DFT results

Re2SbO6 (space group C2/c), electrons
functional: HSE06+SOC
highest power factor over relaxation time (600 K): 0.44 ×10¹⁰ W/(m K² s)

antiperovskite Yb3PbO, holes
functional: HSE06+SOC
highest power factor over relaxation time (300 K): 17 ×10¹⁰ W/(m K² s)
highest power factor over relaxation time (600 K): 21 ×10¹⁰ W/(m K² s)
highest power factor over relaxation time (900 K): 21 ×10¹⁰ W/(m K² s)

CuCoZrS4 (space group Imma), holes
functional: HSE06+SOC
highest power factor over relaxation time (300 K): 12 ×10¹⁰ W/(m K² s)
highest power factor over relaxation time (600 K): 32 ×10¹⁰ W/(m K² s)
highest power factor over relaxation time (900 K): 53 ×10¹⁰ W/(m K² s)

In4Sb2S9 (space group P-3c1), holes
functional: HSE06+SOC
highest power factor over relaxation time (300 K): 21 ×10¹⁰ W/(m K² s)
highest power factor over relaxation time (600 K): 28 ×10¹⁰ W/(m K² s)
highest power factor over relaxation time (900 K): 30 ×10¹⁰ W/(m K² s)

Cd4ZnTe5 (space group R3m), holes
functional: r²SCAN+SOC
remark: The undoped crystal's own electrons and holes change the coefficient by 10 μV/K or more up to 10¹⁸ per cm³ at 900 K, and the second set's often at heavier doping and lower temperature too. Those values hang on the gap, and on giving electrons and holes the same relaxation time. r2SCAN usually makes a gap too narrow. HSE06 gives these bands a gap of 1.28 eV
highest power factor over relaxation time (300 K): 4.3 ×10¹⁰ W/(m K² s)
highest power factor over relaxation time (600 K): 13 ×10¹⁰ W/(m K² s)
highest power factor over relaxation time (900 K): 25 ×10¹⁰ W/(m K² s)

ordered BiSbTe1.5Se1.5 (space group R3m), holes
functional: r²SCAN+SOC
remark: The undoped crystal's own electrons and holes change the coefficient by 10 μV/K or more up to 10¹⁹ per cm³ at 300 K, up to 10²⁰ at 600 K and up to 10²⁰ at 900 K, and the second set's often at heavier doping and lower temperature too. Those values hang on the gap, and on giving electrons and holes the same relaxation time. r2SCAN usually makes a gap too narrow. HSE06 gives these bands a gap of 0.06 eV
highest power factor over relaxation time (300 K): 13 ×10¹⁰ W/(m K² s)
highest power factor over relaxation time (600 K): 21 ×10¹⁰ W/(m K² s)
highest power factor over relaxation time (900 K): 28 ×10¹⁰ W/(m K² s)

maricite-type AgMgVO4, electrons
functional: HSE06+SOC
highest power factor over relaxation time (300 K): 6.0 ×10¹⁰ W/(m K² s)
highest power factor over relaxation time (600 K): 13 ×10¹⁰ W/(m K² s)

YAsTe (space group Pnma), electrons
functional: r²SCAN+SOC
remark: The undoped crystal's own electrons and holes change the coefficient by 10 μV/K or more up to 10²⁰ per cm³ at 300 K, up to 10²⁰ at 600 K and up to 10²⁰ at 900 K, and the second set's often at heavier doping and lower temperature too. Those values hang on the overlap, and on giving electrons and holes the same relaxation time. r2SCAN can close a real gap. HSE06 gives these bands no gap
highest power factor over relaxation time (300 K): 6.7 ×10¹⁰ W/(m K² s)
highest power factor over relaxation time (600 K): 19 ×10¹⁰ W/(m K² s)
highest power factor over relaxation time (900 K): 39 ×10¹⁰ W/(m K² s)